Simulation summary

Q: What does RPBE ΔSCF on r²SCAN+rVV10 geometries give for a surface Si atom (bonded to 4 Ni and Si, and to F of the adsorbate; 0.1 Å above the adsorbate-free surface's top heavy atom; one of 2 alike) beside reacted XeF2 (split into Xe (on Ni) and 2 × F (on Si)) on pristine NiSi(010) in the Pnma setting with b as the smallest lattice parameter (surface coverage 0.89 nm⁻²) (remark: its lab check passed, but had no case like this; the thin slab distorts; the surface is metastable, as it has a lower form; other products may be lower)?
A: The Si 2p3/2 core-electron binding energy (CEBE) from EF on a scale anchored to one measured line is 100.12 eV and the ΔEB(Si 2p3/2) relative to the substrate line is 0.44 eV.

Q: What does PBEsol ΔSCF on r²SCAN+rVV10 geometries give for a surface Si atom (bonded to 3 O, and to N of the adsorbate; 1.4 Å below the adsorbate-free surface's top heavy atom) beside reacted Mo(NMe2)4 (split into C6H18MoN3 (on O) and C2H6N (on Si)) on dehydrated a-SiO2 surface carrying free OH groups (1.4 per nm²) alongside strained, exposed Si atoms (surface coverage 0.69 nm⁻²) (remark: its lab check passed, but had no case like this; one small patch, and a learned potential made the glass; the surface is metastable, as it has a lower form; other products may be lower; less sure, as electrons probably drifted into a level that the hole pulls down)?
A: The silicon 2p3/2 ionisation energy referred to the adsorbate-free surface's vacuum level after calibration against a single measured line is 107.91 eV and the ΔEB(Si 2p3/2) relative to the substrate line is -0.66 eV.